Computed values

| formula | system | functional | remark | result |
|---|---|---|---|---|
| Ni(iPr-amd)2(ads) → Ni(CH3CH(CH2)NC(CH3)NCH(CH3)CH3)(iPr-amd)(ads) + H(ads) on C2H5-precovered (3.0 per nm²) Al/Ni-terminated NiAl(110) | 1.64 nm² cell, iPr-amd: N,N'-diisopropylacetamidinate | rev-vdW-DF2 | this method missed its lab check on clean surfaces' barriers; the surface itself rearranges; any barrier to entering the layer is left out | apparent activation energy relative to the gas-phase reactant 0.14 eV |
| single Ru adatom at a B step (with a triangular microfacet) of fcc Co(111) | - | transition-state theory on r2SCAN+rVV10 with RPBE's prefactor | this method missed its lab check on barriers; the prefactor is assumed, and may be tenfold off; only a scale, as the barrier is under 3 kT | kex,down per path (T = 400 °C) 1.1e+11 s⁻¹ |
| bare Cu(100) | intact adsorbed NH3, coverage 0.99 per nm² | r2SCAN on r2SCAN+rVV10 geometries | - | WF after adsorption 3.73 eV |
| the reaction CH3OH* → CH3O* + H* on Mo(110) precovered with 3.6 PF3 per nm² | 1.12 nm² cell | optB88-vdW//rev-vdW-DF2 | the same calculation in rev-vdW-DF2 missed its lab check on clean surfaces' barriers | forward barrier Ea,fwd, referenced to the adsorbed reactant 0.48 eV; reverse activation barrier from the separately adsorbed products 1.84 eV; ETS(covered) − ETS(clean), both relative to the gas phase -0.21 eV |
| solid Ga(C13H30N3S)(Me)2 (C13H30N3S has SMILES CC(C)(C)N=S(C)(=NC(C)(C)C)[N-]C(C)(C)C) | disordered molecular solid treated as ordered, P21/c symmetry, primitive cell of 8 formula units, packing assumed from the corresponding aluminum compound | rev-vdW-DF2 | this method missed its lab check on differences between like compounds; this functional's sublimation energies depend on the pseudopotentials | static energy of sublimation ΔE_sub, phonons and molecular vibrations excluded 110.2 kJ mol⁻¹; approximate solid-to-gas enthalpy change at 298 K (static energy change − 2RT) 105.3 kJ mol⁻¹; E_coh (relative to isolated molecules at the in-crystal geometry) 114.7 kJ mol⁻¹; conformational energy change from the in-crystal to the relaxed gas-phase geometry -4.5 kJ mol⁻¹ |
| near-interface oxygen vacancy in a-ZrO2/a-SiO2 | 2.0 Å deep in amorphous ZrO2 measured from interface 2, site bonded to 3 Zr atoms, Fermi level at its own VBM, O2 molecules as reservoir | DFT-HSE06 | one site in one model; not converged with the cell's size; not checked against measurements | ΔHf (q = +1) 1.20 eV |
| Si-N bond breaking by H2PO4⁻(aq) in SiCN modeled as a Si(CH3)2(NH2)-NHSiH3 cluster | extra explicit waters: 3, etchant: 1 M, mechanism: associative | B3LYP-D4/C-PCM | this method missed its lab check; ωB97M-V's Si-N barriers are far below those from measured etch rates | free-energy increase ΔG at 25 °C between the two states identified by ωB97M-V as setting the barrier 41.7 kJ mol⁻¹ |
| bare TiN(100) | one impact of a neutral 15 eV Ar atom, incident along the normal, aimed at a point 0.1 Å from the highest Ti atom, on a line that passes 0.10 Å from Ti 0.2 Å below the top and 0.10 Å from N 2.2 Å below the top, slab at 0 K, depths below the host's highest atom, negative above it | r2SCAN molecular dynamics | one trajectory, not a mean | projectile nearest-neighbour distance after 1.3 fs 4.27 angstrom; projectile nearest-neighbour distance after 8.9 fs 3.62 angstrom; projectile nearest-neighbour distance after 16.6 fs 2.97 angstrom; projectile nearest-neighbour distance after 24.2 fs 2.32 angstrom; projectile nearest-neighbour distance after 32.7 fs 1.73 angstrom; projectile nearest-neighbour distance after 36.7 fs 1.66 angstrom |
| a-In–Ga–Zn–O with cation ratio In:Ga:Zn = 1:2:1 | O atom (bonded to 1 In, 1 Ga and 1 Zn; 2.82 Å from the defect) at interstitial H (charge +1; as a hydroxyl; nearest metals In at 2.6 Å, Zn at 2.7 Å, In at 2.8 Å, Zn at 2.9 Å and In at 3.0 Å) | DFT-r2SCAN | such values missed their lab check; a learned potential made the glass | C_Q(¹⁷O) 4.60 MHz; asymmetry ηQ of the quadrupole coupling tensor 0.66 |
| gaseous PhPO3H2 | name: phenylphosphonic acid | G0W0@ωB97X-D3(BJ)//ωB97X-D3(BJ) | not checked against measurements | binding energy of occupied level 18, counted from the highest, with levels of like energy grouped 20.1 eV; binding energy of occupied level 19, counted from the highest, with levels of like energy grouped 21.4 eV; binding energy of occupied level 20, counted from the highest, with levels of like energy grouped 24.0 eV; binding energy of occupied level 21, counted from the highest, with levels of like energy grouped 26.8 eV; binding energy of occupied level 22, counted from the highest, with levels of like energy grouped 29.9 eV; binding energy of occupied level 23, counted from the highest, with levels of like energy grouped 32.3 eV |
| amorphous indium zinc oxide with an atomic In:Zn ratio of 1:1 | O atom (bonded to 2 In and 2 Zn; 3.20 Å from the defect) at an O vacancy (charge 0; the missing O was bonded to 2 In and 2 Zn; nearest metals In at 1.4 Å, Zn at 1.7 Å, In at 2.6 Å, Zn at 2.7 Å and Zn at 3.0 Å) | DFT-r2SCAN | not checked against measurements; a learned potential made the glass; it may ionize in a larger cell; with the core hole its sign may differ | initial-state ΔBE(O 1s) vs. the O mean in the defect-free film -0.14 eV; ΔEB(O 1s, initial state) with respect to the same site in the defect-free cell -0.06 eV |
| amorphous In-Ga-Zn oxide (In:Ga:Zn = 10:1:1) | O atom (bonded to 3 In and 1 Zn at 2.04 to 2.28 Å), defect-free, quenched sample 5 | DFT-r2SCAN | such values missed their lab check; a learned potential made the glass | C_Q(¹⁷O) 3.45 MHz; asymmetry ηQ of the quadrupole coupling tensor 0.26 |